DFT results

chromium palladium telluride (CrPd₁₄Te) (P4/mmm), neutral tellurium on the palladium site (site 1 of 5), vs. pure elements, 32 atoms/cell by rMS-RPBEl (remark: doubtful: it includes the strain energy of another functional's geometry) => defect formation energy -1.09 eV
yttrium iron fluoride (YFeF₆) (Fm-3m), (0 0 1) surface, film thickness 12.3 Å by DFT (LDA) => electron affinity χ 6.87 eV